When Cs_Ba in fluorite-type BaF2 (doped with 12.5% cesium) is calculated with PBE, the lattice parameter along the a axis is 6.339 Å, the ⟨dNN⟩ (dopant site, 8-fold coordination) is 2.941 Å and the per-atom volume change ΔV/V0 is 3.383 %. We ran PBE on CsRbSnBr6 [F-43m] and found that its lattice parameter along the a axis is 11.13 Å, its ρ is 3.938 g cm⁻³, its average nearest-neighbor distance is 2.939 Å and its shortest interatomic contact is 2.655 Å. We ran PBEsol on CoNi3Si8 [Pm-3m] and found that its lattice parameter along the a axis is 5.354 Å. When Cu substituting for Mg (6-fold site) in α-Mg3Bi2 [P-3m1] (1 in 18) is calculated with PBEsol, the lattice parameter along the a axis is 4.647 Å, the cell length c is 7.240 Å, the ⟨dNN⟩ (dopant site, 6-fold coordination) is 2.975 Å and the per-atom volume change ΔV/V0 is -1.647 %. We ran PBE on ordered Si3.5Ge0.5C3 [Imm2] and found that its lattice parameter along the a axis is 3.100 Å, its unit-cell edge length b is 23.10 Å and its cell length c is 4.526 Å. We ran r2SCAN on SnSi2Ge3 [Cm] and found that its lattice parameter along the a axis is 13.41 Å, its unit-cell edge length b is 4.047 Å and its cell length c is 11.51 Å. We ran PBEsol on Hf_Sc in BaSrScTaO6 [F-43m] (1 out of 4) and found that its lattice parameter along the a axis is 8.157 Å, its ⟨dNN⟩ (dopant site, 6-fold coordination) is 2.070 Å and its per-atom volume change ΔV/V0 is 0.496 %. When Cl_S (site 1 of 2) in 3R-WS2 [R3m] (1 out of 32) is calculated with PBE+D3(BJ), the lattice parameter along the a axis is 3.154 Å, the cell length c is 18.18 Å, the ⟨dNN⟩ (dopant site, 3-fold coordination) is 2.505 Å and the per-atom volume change ΔV/V0 is 0.056 %. We ran PBE+D3(BJ) on Sn substituting for Al in AlBNP [P3m1] (1 in 9) and found that its lattice parameter along the a axis is 3.179 Å, its cell length c is 6.429 Å, its ⟨dNN⟩ (dopant site, 3-fold coordination) is 1.995 Å and its per-atom volume change ΔV/V0 is 0.536 %. We ran LDA on Zr_Y (site 2 of 3) in YScN2 [P3m1] (doped with 11.1% zirconium) and found that its lattice parameter along the a axis is 3.266 Å, its cell length c is 15.96 Å, its ⟨dNN⟩ (dopant site, 6-fold coordination) is 2.252 Å and its per-atom volume change ΔV/V0 is -1.205 %. We ran r2SCAN on body-centered cubic Pb and found that its lattice parameter along the a axis is 3.966 Å, its ρ is 11.03 g cm⁻³, its average nearest-neighbor distance is 3.435 Å and its mean nearest-neighbour (NN) distance of lead for a coordination number of 8 is 3.435 Å. As measured, Pb (Fm-3m) has a density of 11340 kg/m³ (sheet). We ran r2SCAN on In2AlSb3 [I-4m2] and found that its lattice parameter along the a axis is 4.546 Å, its cell length c is 19.27 Å, its ρ is 5.184 g cm⁻³, its average nearest-neighbor distance is 2.763 Å and its shortest interatomic contact is 2.706 Å. When As_Se (site 6 of 6) in SnPt3S2Se6 [P3m1] (1 out of 24) is calculated with r²SCAN+D3(BJ), the lattice parameter along the a axis is 3.714 Å, the cell length c is 21.48 Å, the ⟨dNN⟩ (dopant site, 3-fold coordination) is 2.494 Å and the per-atom volume change ΔV/V0 is -1.073 %. When TiMoGe2Si2 [C2] is calculated with PBEsol, the lattice parameter along the a axis is 4.760 Å, the unit-cell edge length b is 8.372 Å, the cell length c is 4.926 Å, the ρ is 6.654 g cm⁻³, the average nearest-neighbor distance is 2.548 Å and the cell angle beta (conventional cell) is 118.6 °. We ran r2SCAN on VTaNbC3 [P3m1] and found that its lattice parameter along the a axis is 3.106 Å and its cell length c is 7.529 Å. When CaO is calculated with LDA, the lattice parameter along the a axis is 4.719 Å, the ρ is 3.544 g cm⁻³, the average nearest-neighbor distance is 2.360 Å and the shortest interatomic contact is 2.360 Å. Experimentally, it has a = 4.811 Å (cubic, powder, phase in biochar gasified at 700 C, XRD Rietveld refinement) and a density of 3.32 g/cm³ (theoretical density).